Simulation summary

compound  space group  case  method  result  expt.
monoclinic Cd₈Mg₂S₆SeTe₃  Pm, #6  -  GGA-PBEsol  volume 27.3 Å³/atom  -
cubic magnesium germanide  -  sulfur at the germanium position, 25% S doping  HSE06 hybrid DFT  theoretical widest gap near the Fermi level 0.206 eV; theoretical gap between filled and empty levels 0.000 eV  undoped Mg2Ge (CaF2 type, Fm-3m): band gap 0.57 eV (indirect, optical)